First-principles data

With r2SCAN, we obtain for W3CoNiAl3 [P-62c] a DOS near E_F (about ±0.4 eV) of 0.739 states/eV per atom and a mixing energy relative to W3Co2Al3 and W3Ni2Al3 in the P-62m structure of 4.889 meV/atom.

Calculations on Ta5MoIr6 [Cm] (middle pair) with r2SCAN+SOC yield a DOS near E_F (about ±0.4 eV) of 0.689 states/eV per atom.

With AM05, we obtain for intermetallic LiCa5Zn5Sn [Imm2, orthorhombic] a DOS near E_F (about ±0.4 eV) of 0.532 states/eV per atom.

Calculations on Cd replacing Al (Cd_Al) (site 6 of 10) in intermetallic AgAl5 [P3m1, trigonal] (1 out of 40) with HISS yield a DOS near E_F (about ±0.4 eV) of 0.301 states/eV per atom.